Computed values

| compound | space group | case | theory | remark | ΔEf [eV] |
|---|---|---|---|---|---|
| InAlPSb | P2_1/m | neutral P-on-Sb antisite, 32-atom supercell, referenced to the pure elements | HSE06 | doubtful: it includes the strain energy of another functional's geometry | -0.25 |
| Zr2AgIn | I4/mmm | neutral In vacancy, 32-atom cell, from the pure elements | HSE06 | doubtful: it includes the strain energy of another functional's geometry | 3.03 |